Ga3AlB4N8 [P3m1], Si substituting for B (site 2 of 4), 25% Si
functional: PBEsol
remark: doubtful
total spin magnetic moment of the cell: 0.200 Bohr magnetons
largest atomic spin magnetic moment: 0.022 Bohr magnetons

AgIn5S4Se4 [P-42m], Zr substituting for In (next to 2 S and 2 Se), 1 in 10
functional: HSE06
remark: doubtful: a missing or small moment may come from starting with too little spin, or none
energy of substitution: -0.95 eV